DFT results

## CH3Br_ads → CH3_ads + Br_ads on silicon-terminated NbSi2(10-12)
r2SCAN+rVV10//rev-vdW-DF2 results
remark: the same calculation in rev-vdW-DF2 missed its lab check
ETS − EIS, with the adsorbed reactant as initial state: 0.79 eV
TS energy vs. gas-phase reactant: 0.24 eV

## the reaction CCCHCHCHCC* → CCCHCCHCC* + H* on Ru(10-15)
optB88-vdW//rev-vdW-DF2 results
remark: the same calculation in rev-vdW-DF2 missed its lab check
ETS − EIS, with the adsorbed reactant as initial state: 1.45 eV

## formation of SiH3* and iPr-amd* from SiH3N(C(CH3)(NCH(CH3)2))(CH(CH3)2)* on the NiSi(111) surface terminated by Ni and Si atoms, iPr-amd: N,N'-diisopropylacetamidinate
optB88-vdW//rev-vdW-DF2 results
remark: the same calculation in rev-vdW-DF2 missed its lab check
ETS − EIS, with the adsorbed reactant as initial state: 0.79 eV
TS energy vs. gas-phase reactant: -0.70 eV

## elementary step CH3N(CH)CHCHN(CH2)CH2* → CH3N(C)CHCHN(CH2)CH2* + H* on the Ni-terminated (100) surface of δ-Ni2Si (axes b < a < c)
r2SCAN+rVV10//rev-vdW-DF2 results
remark: the same calculation in rev-vdW-DF2 missed its lab check
ETS − EIS, with the adsorbed reactant as initial state: 0.91 eV

## BF2* → BF* + F* on Ir(211)
optB88-vdW//rev-vdW-DF2 results
remark: the same calculation in rev-vdW-DF2 missed its lab check
ETS − EIS, with the adsorbed reactant as initial state: 0.90 eV

## surface reaction SiCl3N(CH3)2* → SiCl2N(CH3)2* + Cl* on the Si-terminated MnP-type RhSi(011) surface (axes b < a < c)
r2SCAN+rVV10//rev-vdW-DF2 results
remark: the same calculation in rev-vdW-DF2 missed its lab check
ETS − EIS, with the adsorbed reactant as initial state: 0.49 eV
TS energy vs. gas-phase reactant: -0.69 eV

## cleavage of one H atom from adsorbed CHNH to form CNH* and H* on the Sc/Si termination of ScSi(010) (axes chosen so that c < a < b)
RPBE//rev-vdW-DF2 results
ETS − EIS, with the adsorbed reactant as initial state: 0.90 eV

## SiBr3* → SiBr2* + Br* on the Si-terminated (10-11) surface of hexagonal MoSi2
r2SCAN+rVV10//rev-vdW-DF2 results
remark: the same calculation in rev-vdW-DF2 missed its lab check; the surface itself rearranges
ETS − EIS, with the adsorbed reactant as initial state: 0.16 eV

## reaction Mo(C6H6)2* → Mo(cyclo[CCHCHCHCHCH])(C6H6)* + H* on Mo(110) precovered with 4.6 NH per nm², in-plane cell area 1.75 nm²
r2SCAN+rVV10//rev-vdW-DF2 results
remark: the same calculation in rev-vdW-DF2 missed its lab check on clean surfaces' barriers
ETS − EIS, with the adsorbed reactant as initial state: 0.90 eV
ETS(covered) − ETS(clean), both relative to the gas phase: 0.82 eV

## the reaction OSiO* → SiO* + O* on Al-terminated θ-CuAl2(001)
r2SCAN+rVV10//rev-vdW-DF2 results
remark: the same calculation in rev-vdW-DF2 missed its lab check; the surface itself rearranges
ETS − EIS, with the adsorbed reactant as initial state: 0.79 eV

## the reaction CHOH* → CH* + OH* on Al/Ir-terminated IrAl(110)
RPBE//rev-vdW-DF2 results
ETS − EIS, with the adsorbed reactant as initial state: 0.56 eV

## MoO* dissociation to Mo* and O* on the Si-terminated Mo3Si(110) surface
r2SCAN+rVV10//rev-vdW-DF2 results
remark: the same calculation in rev-vdW-DF2 missed its lab check; the saddle has no imaginary mode on a rigid slab
ETS − EIS, with the adsorbed reactant as initial state: 0.95 eV